Calculated properties

Task: estimate the r2SCAN-L result for Al3InGa4P6Sb2 (space group No. 6) (remark: doubtful: it includes the strain energy of another functional's geometry).
Answer: energy relative to the composition-weighted average of In2Ga2P3Sb and Al2Ga2P3Sb in their R3m forms 1.398 meV atom⁻¹

Q: What does r²SCAN give for AlIn3Ga4P6Sb2 (space group No. 6)?
A: The energy relative to the composition-weighted average of In2Ga2P3Sb and Al2Ga2P3Sb in their R3m forms is 1.681 meV atom⁻¹.